crystal  symmetry  system  theory  calculated bandgap energy [eV]  expt.
cubic Si3N4  -  +2% biaxial strain in the (111) plane  HSE06  4.3  unstrained Si3N4 (c (cubic), Fd-3m): band gap 4.8 eV
CaMnBrCl5  P1  -  GW (G₀W₀@r²SCAN)  3.1  -
Ag2AlGaS4  I-4  -  DD-RSH-CAM  3.3  -
Ca2Zn2SiGe  P-6m2  -  HSE06  0.0  -
2H-WSe2  -  +4.5% biaxial strain in the (0001) plane, other dimensions held  HSE06  0.9  WSe2 (P63/mmc): band gap 1.2 eV (n-type)
RbKTl2Br3Cl  Pm  -  HSE06  4.2  -
MAX-phase Zr2InN  -  +2% biaxial strain in the (11-20) plane  HSE12  0.0  -
BaCa3Se4  Cmmm  -  HSE06  2.9  -